Computed values

formula, symmetry, functional, calculated band-gap energy [eV]
YPd7As2, I4/mmm, DFT-r2SCAN, 0.00
Co3RuAl4, #123, DFT-r2SCAN, 0.00
Ti3VNi12, #123, DFT-r2SCAN, 0.00
C2H8I3NSn, Pna21, DFT-HSE06, 3.25
Hf(SO4)2, Pnma, DFT-HSE06, 6.23
C12H24CdN10O10, P-1, r2SCAN+rVV10, 3.66
C26H32N4O8Zn, #2, r2SCAN+rVV10, 2.17
Fe2Ni2PdPt2, #12, DFT-r2SCAN, 0.00